Computed values

r²SCAN gives a (100) slab of cassiterite (SnO2) (t_film = 4.8 Å) (remark: doubtful: it includes the strain energy of another functional's geometry) a surface energy of 1.47 J/m2.
CHGNet 0.3.0 (machine-learned potential) predicts that a (001) slab of monoclinic ZrO2 (t_film = 5.3 Å) has a surface energy of 0.83 J/m2. When ZrO2 (monoclinic, P21/c) is measured, the mean surface energy is 2.9 J/m² (surface enthalpy, hydrated surface, averaged over facets, calorimetry on nanoparticles).
GGA-PBEsol predicts that a (110) slab of roquesite (InCuS2) (t_film = 3.9 Å) has a surface energy of 0.43 J/m2.
GGA-PBEsol gives a (11-20) slab of AuNaSe (P6_3/mmc, no. 194) (t_film = 4.4 Å) a surface energy of 0.33 J/m2.
AM05 gives a (10-10) slab of MoTiN2 (P-3m1, no. 164) (t_film = 9.8 Å) (remark: doubtful: it includes the strain energy of another functional's geometry) a surface energy of 2.30 J/m2.
GGA-PBEsol gives a (110) slab of rocksalt SnSb (t_film = 17.2 Å) a surface energy of 0.50 J/m2.
GGA-PBEsol gives a (001) slab of MnP-type NiSi (t_film = 11.1 Å) a surface energy of 2.17 J/m2.
r²SCAN predicts that a (111) slab of γ′-Co3Ti (t_film = 10.2 Å) (remark: doubtful: it includes the strain energy of another functional's geometry) has a surface energy of 2.44 J/m2.